At the GGA-PBEsol level, the aluminum adatom on the L1_2-type Al₃Zr(100) face terminated by both aluminum and zirconium (bulk-truncated surface, most stable termination) (remark: the same calculation in r2SCAN missed its lab check on pure metals' adatoms) shows a migration barrier of 0.39 eV and an activation energy of diffusion, formation plus migration (stoichiometric crystal at 300 °C) of 1.44 eV.

At the RPBE level, V_{W}-mediated Zn_{W} diffusion in W (Im3̄m) (path: the lowest for long-range travel) shows a migration barrier of 1.82 eV.

At the HSE level, Ru hopping between interstitial positions in zinc-blende InP (path: the lowest for long-range travel, charge 0) shows a migration barrier of 0.49 eV.

According to GGA-PBEsol, the Ni adatom on Al-terminated D513 Ni2Al3(0001) (bulk-truncated surface, most stable termination) (remark: the same calculation in r2SCAN missed its lab check on pure metals' adatoms; this ideal face wouldn't be stable in equilibrium) has a migration barrier of 1.55 eV and an activation energy of diffusion, formation plus migration (stoichiometric crystal at 300 °C) of 2.38 eV.

According to RPBE, a Ruᵢ center in RuSi (Pm3̄m) (remark: the same calculation in r2SCAN missed its lab check on diffusion in compounds; a lower path may exist) has a migration barrier of 0.59 eV and an activation energy of diffusion, formation plus migration (stoichiometric crystal at 300 °C) of 8.03 eV.

According to HSE, V_{O}-mediated N_{O} diffusion in zincite (ZnO) (path: the lowest for long-range travel within one plane, charge +1) (remark: not checked against measurements) has a migration barrier of 1.59 eV.

According to r²SCAN, diffusion of the Ru self-interstitial along the Σ9 (221)[1-10] symmetric tilt grain boundary in CsCl-type RuAl (remark: not checked against measurements) has a migration barrier (along [1-10]) of 0.39 eV.

According to RPBE, Si_ad on Si-terminated NiSi(101) (MnP type) (most stable rearrangement of the surface atoms found with 1×1 periodicity) (remark: the same calculation in r2SCAN missed its lab check on pure metals' adatoms; this form of the face wouldn't be stable in equilibrium) has a migration barrier (along [010]) of 0.02 eV.

According to r²SCAN, Ti migration by the interstitial mechanism in MoN (Pnma) (axes b < c < a) (remark: not checked against measurements; the perfect host can distort, which makes this less sure) has a migration barrier (along [100]) of 1.75 eV, a migration barrier (in all three dimensions) of 2.09 eV and a solution energy at the highest saddle (against bulk Ti) of 7.27 eV.

At the RPBE level, the Zr vacancy on the Si/Zr-terminated (001) surface of C49 ZrSi₂ (ideal truncation of the bulk crystal) (remark: the same calculation in r2SCAN missed its lab check on pure metals' adatoms; its lowest form is Si vacancy plus Si on Zr's site; a lower path may exist; a lower form of the defect may exist; may not be converged with the cell's size; this ideal face wouldn't be stable in equilibrium) shows a migration barrier (along [100]) of 2.17 eV, an activation energy of diffusion, formation plus migration (along [100], stoichiometric crystal at 300 °C) of 2.54 eV, a migration barrier counted from the lowest metastable state on its path (along [100]) of 2.02 eV and a saddle-point energy relative to the unreconstructed defect (along [100]) of 1.78 eV.

At the r²SCAN level, Br hopping between interstitial positions in InGaZnO₄ (P2/m) (with its cations ordered, path: the lowest for long-range travel along one line, charge +1) (remark: not checked against measurements) shows a migration barrier of 1.19 eV.

At the r²SCAN level, diffusion of the pair of substitutional Al and a vacancy on Ti sites along the Σ3 (112)[1-10] symmetric tilt grain boundary in rock-salt TiN (remark: not checked against measurements) shows a migration barrier (along [1-10]) of 2.46 eV, a migration barrier (along [11-1]) of 4.31 eV, a migration barrier in the easiest direction minus the bulk's of -1.36 eV and a migration barrier in the easiest direction minus the bulk's, plus the segregation energy of -1.92 eV.

According to GGA-PBEsol, the lanthanum vacancy at the silicon-terminated (001) face of LaSi₂ in the ThSi₂ structure (bulk-truncated surface, most stable termination) (remark: the same calculation in r2SCAN missed its lab check on pure metals' adatoms; its lowest form is 2 × Si vacancy plus Si on La's site plus Si adatom; a lower path may exist; this ideal face wouldn't be stable in equilibrium) has a migration barrier (along the faster of two perpendicular surface axes) of 3.74 eV, a saddle-point energy relative to the unreconstructed defect (along the faster of two perpendicular surface axes) of 0.63 eV, a migration barrier (along the slower of two perpendicular surface axes) of 3.91 eV, a migration barrier counted from the lowest metastable state on its path (along the slower of two perpendicular surface axes) of 3.85 eV and a saddle-point energy relative to the unreconstructed defect (along the slower of two perpendicular surface axes) of 0.80 eV.

At the optB86b-vdW on r²SCAN geometries level, vacancy-mediated migration of Ag in Ti₂CN (I4₁/amd) (atomically ordered alloy, impurity substituting for titanium and paired with a vacant titanium site) (remark: not checked against measurements; activation energies built on it missed their lab check) shows a migration barrier (within the (001) plane) of 4.71 eV, a upper bound on the migration barrier (in all three dimensions) of 5.00 eV and a top of the highest hop in which the guest moves (above the lowest guest-vacancy pair) of 3.36 eV.

At the PBEsol on r²SCAN geometries level, Au hopping between interstitial positions in Ta₂N (P3̄1m) (remark: not checked against measurements) shows a migration barrier (within the (001) plane) of 1.46 eV, a migration barrier (in all three dimensions) of 2.69 eV and a solution energy at the highest saddle (against bulk Au) of 8.73 eV.

According to GGA-PBEsol, a V_{Ca} center in Al₄Ca (I4/mmm) (remark: the same calculation in r2SCAN missed its lab check on diffusion in compounds; a lower path may exist) has a migration barrier (in the basal plane) of 2.79 eV and an activation energy of diffusion, formation plus migration (in the basal plane, stoichiometric crystal at 300 °C) of 3.41 eV.